Simulation summary

Ba/Zr co-doped SrTiO3 perovskite (2 Ba replacing Sr and 2 Zr replacing Ti per 8 f.u.), one quasi-random cell, stress-free, space group Cc / r²SCAN+rVV10 (remark: not checked against measurements) / average distance from Ba to its bonded neighbors 2.828 Å / d_min of Ba bonds 2.690 Å / Ba effective coordination number 11.2 / greatest distance of any Ba atom from its ideal site 0.12 Å / average distance from Sr to its bonded neighbors 2.737 Å / d_min of Sr bonds 2.525 Å